First-principles data

Formula & Symmetry & Case & Functional & Remark & Result \\
\hline
cubic MgAuIn & F-43m, no. 216 & (1 1 0) face, 4.5-Å-thick slab & MACE-MPA-0 (machine-learned potential) & - & γ_surf 0.60 J m⁻² \\
triclinic Ta2WMoSe8 & P1, no. 1 & Sb_Se (site 7 of 8), 1 out of 16 & r2SCAN & doubtful: the cells may differ in a second way, such as a distortion that only some of them made, so their differences needn't come from the stated change & electronic density of states near the Fermi level (within about 0.4 eV) 0.446 states/eV per atom \\
tetragonal YAlSi & I41md, no. 109 & - & LDA & - & formation energy per atom -0.68 eV atom⁻¹ \\
monoclinic Nb2Sn3S7Se3 & Cm, no. 8 & - & r2SCAN+D3(BJ) & - & atomic volume 23.6 A^3/atom \\
cubic TiNb2Mo & Fm-3m, no. 225 & (1 1 0) face, 11.3-Å-thick slab & LDA & doubtful: it includes the strain energy of another functional's geometry & γ_surf 2.43 J m⁻² \\
triclinic NaAuI4O12 & P1, no. 1 & W_I (site 2 of 4), 1 out of 8 & v2-sregTM & - & M_tot per cell 1.024 μ_B; largest atomic spin magnetic moment 0.504 μ_B \\
monoclinic LiAuP2 & Cc, no. 9 & Va_P[0] (4-fold site), 32-atom supercell, elemental reference states & PBEsol & - & E_form 1.99 eV \\
Pd3ZnIn2 & P4/mmm & - & EV93 & - & electronic density of states near the Fermi level (within about 0.2 eV) 0.349 states/eV per atom \\
hexagonal Ti4InSbN2 & P-6m2, no. 187 & (11-20) face, 6.3-Å-thick slab & r2SCAN+D3(BJ)-ATM & - & E_vac − EF 3.71 eV \\
rhombohedral CdZn4S2Te3 & R3m, no. 160 & (11-20) face, 6.2-Å-thick slab & LDA & - & calculated band gap Eg 1.62 eV \\
monoclinic ScInAl6N8 & C2/m, no. 12 & - & r2SCAN & - & formation energy per atom -1.30 eV atom⁻¹ \\
triclinic Cu2C3S3 & P-1, no. 2 & vanadium substituting for Cu (site 1 of 3), 1 out of 8 & N12 & - & electronic density of states near the Fermi level (within about 0.4 eV) 0.241 states/eV per atom; near-EF spin polarization 20.60 %; M_tot per cell 1.757 μ_B; largest atomic spin magnetic moment 1.767 μ_B \\
tetragonal Mg6AgAl & I4/mmm, no. 139 & - & EAM (force field) & doubtful: it relaxed to a cell whose proportions differ from the given one's by over 8% & Voigt–Reuss–Hill shear modulus 15.38 GPa; VRH-averaged elastic modulus E 41.23 GPa; elastic stiffness constant C11 51.72 GPa; elastic stiffness constant C12 42.43 GPa; elastic stiffness constant C13 35.94 GPa; elastic stiffness constant C33 56.65 GPa \\
rhombohedral SrCaNiZn & R3m, no. 160 & (11-20) face, 8.3-Å-thick slab & PBEsol & - & E_vac − EF 3.01 eV \\
tetragonal NaAgC2 & P4/mmm, no. 123 & (1 1 0) face, 7.9-Å-thick slab & PBEsol & - & ionisation energy 5.40 eV \\
cubic PtGaSi & F-43m, no. 216 & Pb_Si, 1 out of 8 & AM05 & doubtful: it includes the strain energy of another functional's geometry & ΔE_sub 1.36 eV \\
HfNi11P & C2/m & neutral Ni vacancy (next to 8 Ni and 2 P), 26-atom cell & PBEsol & - & electronic density of states near the Fermi level (within about 0.4 eV) 1.377 states/eV per atom \\
orthorhombic ZrVMoGe2 & Pmc21, no. 26 & - & PBEsol & - & formation energy per atom -0.42 eV atom⁻¹ \\
tetragonal CoPt2 & I41/amd, no. 141 & - & r2SCAN & doubtful & electronic density of states near the Fermi level (within about 0.4 eV) 0.791 states/eV per atom \\
tetragonal Mg5Ga4Al4 & I4/m, no. 87 & (1 1 0) face, 7.7-Å-thick slab & BEEF-vdW & doubtful: it includes the strain energy of another functional's geometry & γ_surf 0.86 J m⁻² \\
rhombohedral Ir3Al4 & R-3m, no. 166 & (0001) face, 6.7-Å-thick slab & r2SCAN & - & mean NN distance 2.519 angstrom; film thickness measured between the outermost atomic centers 5.038 angstrom; minimum distance between any two atoms 2.519 angstrom \\
ZrAuIn & P63mc & W substituting for Zr, 1 in 12 & HSE06 & doubtful: it includes the strain energy of another functional's geometry & ΔE_sub 3.87 eV \\
tetragonal Ca4Sn2N & I41/amd, no. 141 & O_N, 1 out of 4 & LDA & - & electronic density of states near the Fermi level (within about 0.4 eV) 0.476 states/eV per atom \\
monoclinic Nb5GaSb2 & C2/c, no. 15 & Nb_Sb[0], 32 atoms/cell & r2SCAN & - & mean radial displacement of the defect's first coordination shell (positive outward) -0.023 angstrom; largest displacement of a host atom 0.128 angstrom \\